At the AFQMC on cohesion (against r2SCAN+rVV10) level, BaAgTeF (#129) shows a cohesive energy correction ΔE$_{coh}$ from AFQMC of -0.25 eV per atom. According to AFQMC on cohesion (against r2SCAN), ordered MgSe$_{0.2}$S$_{0.8}$ (#139) has a cohesive energy correction ΔE$_{coh}$ from AFQMC of 0.02 eV per atom. According to AFQMC on cohesion (against r2SCAN), LiBeSb (#186) has a cohesive energy correction ΔE$_{coh}$ from AFQMC of 0.07 eV per atom. According to AFQMC on cohesion (against r2SCAN), BaMg$_{2}$Cl$_{6}$ (#162) has a cohesive energy correction ΔE$_{coh}$ from AFQMC of 0.05 eV per atom.